DFT results

In3GaAlP5 in Imm2 was studied in PBEsol, where its lowest ω_opt(Γ) (< 0 if imaginary) equals 55.89 cm-1.

CsIn3Br4 in Cmmm was studied in r²SCAN, where its calculated electronic band gap equals 2.09 eV.

CaHfO3 in R-3 was studied in PET-MAD-S 1.6 (machine-learned potential), where its energy relative to the Imma phase equals 9.57 meV/atom.

Within N12, InAl3P3Bi in P3m1 (at 4.5 GPa) is found to have an average volume per atom of 22.2 Å^3/atom.

Within HSE06, Ag2PdNiO4 in P2/m, #10 (+2% biaxial strain parallel to (001), zero out-of-plane strain) is found to have a calculated electronic band gap of 1.06 eV.

Zn3BeSeTe3 in Pmm2, #25 was studied in r2SCAN+D3(BJ), where its E_form equals -0.56 eV atom⁻¹.

Within MACE-MPA-0 (machine-learned potential), ScO2 in P-1 (+3% uniaxial strain along [001]) is found to have a lowest ω_opt(Γ) (< 0 if imaginary) of 65.30 cm-1.

PtGe2 in Fm-3m, #225 was studied in PBEsol (remark: doubtful), where its density of states within about 0.4 eV of the Fermi energy equals 0.397 states/eV per atom.

Within HSE06, ordered Cs0.5K0.5HI2 in I422, #97 (lattice fixed to that of CsRbH2I4) is found to have a calculated electronic band gap of 4.56 eV.

Within WC, Pb3SnS4 in Amm2 is found to have a calculated lowest direct bandgap of 0.920 eV.

Within PET-OMat-S (machine-learned potential), Li2SnO3 in Cmmm (+2.4% uniaxial strain along [100], other dimensions held) is found to have a lowest ω_opt(Γ) (< 0 if imaginary) of 206.9 cm-1.

AuCa2O2Br in R-3m, #166 was studied in PET-MAD-S 1.6 (machine-learned potential), where its average volume per atom equals 19.9 Å^3/atom.

Mg3Ba3Sb2AsH3 in R3, #146 was studied in PBEsol, where its electron effective mass equals 0.28 m_0.

Within rev-vdW-DF2, AlSiTe in R-3m, #166 is found to have a lowest ω_opt(Γ) (< 0 if imaginary) of 43.77 cm-1.

Sn2HfTe6 in P-3m1, #164 (+2% biaxial strain parallel to (0001)) was studied in r2SCAN+D3(BJ), where its cell parameter a equals 4.144 Å, its unit-cell parameter c equals 19.77 Å, its theoretical density equals 6.671 g/cc, its mean distance to the closest neighbouring atom equals 2.942 Å, its shortest center-to-vertex distance in the Te coordination polyhedron equals 2.916 Å and its d_max from Te to its first coordination shell equals 2.958 Å.

Within LDA, ZnFeZr2 in P4/mmm, #123 is found to have a density of states within about 0.2 eV of the Fermi energy of 0.711 states/eV per atom, a ⟨vF⟩ of 3.160 10⁵ m/s, a degree of spin polarisation around EF of 13.30 % and a max. atomic spin moment ms of 0.956 Bohr magnetons.

Within HSE06, Lu2BiSbO6 in R3 is found to have a calculated electronic band gap of 3.99 eV.

Within MACE-MPA-0 (machine-learned potential), MgAu2GeO4 in I-4 is found to have an average volume per atom of 14.5 Å^3/atom.

Within r²SCAN, NaGeSb in P63mc, #186 (-1% biaxial strain parallel to (0001)) is found to have an average volume per atom of 27.5 Å^3/atom.

Within MS2, Y3PS2 in P-3m1, #164 is found to have a density of states within about 0.2 eV of the Fermi energy of 0.354 states/eV per atom.

PdIrGeSi in Pmn21, #31 was studied in PBEsol, where its elastic Debye temperature θD equals 372.6 K.

Within r²SCAN, ordered Sc0.25Al0.75N in R3m, #160 (+1.5% biaxial strain parallel to (0001), zero out-of-plane strain) is found to have a mean distance to the closest neighbouring atom of 1.924 Å, a shortest center-to-vertex distance in the Al coordination polyhedron of 1.896 Å and a d_max from Al to its first coordination shell of 1.952 Å.

Within HSE06, YZr2Al in P4/mmm (remark: without LO-TO splitting) is found to have a maximum zone-center phonon frequency (no LO-TO splitting) of 229 cm-1.

Ir3Mg in Imm2, #44 (-2.25% biaxial strain parallel to (001), zero out-of-plane strain) was studied in r²SCAN, where its mean distance to the closest neighbouring atom equals 2.621 Å, its shortest center-to-vertex distance in the Mg coordination polyhedron equals 2.614 Å and its d_max from Mg to its first coordination shell equals 2.789 Å.

Within HISS, Sn2YMg in P4/mmm, #123 (remark: without LO-TO splitting) is found to have a maximum zone-center phonon frequency (no LO-TO splitting) of 212 cm-1.

Hf4NbWAl6 in C2/m was studied in r²SCAN, where its average Hf-site bond length (12 nearest neighbors) equals 2.936 Å.

Within HSE06, AlCsH2 in Cmcm, #63 is found to have a calculated lowest direct bandgap of 1.411 eV.

BeRbBr2Cl in Cmc21, #36 was studied in DD-RSH-CAM, where its calculated electronic band gap equals 7.81 eV.

Within HSE06, ordered Pt2Si0.5Ge0.5 in Imma, #74 is found to have an E_form of -0.61 eV atom⁻¹.

Sr2ScSbO6 in R-3 was studied in HSE06 (remark: without LO-TO splitting), where its maximum zone-center phonon frequency (no LO-TO splitting) equals 798 cm-1.

Within optB88-vdW, AlAg in P4/nmm, #129 is found to have a density of states within about 0.4 eV of the Fermi energy of 0.245 states/eV per atom.

ordered Ge0.25Si0.75 in P2/m, #10 (-1.5% biaxial strain parallel to (010), zero out-of-plane strain) was studied in PBEsol, where its ΔE vs. the undeformed cell equals 6.492 meV/atom and its average in-plane stress (tensile positive) equals -3.450 GPa.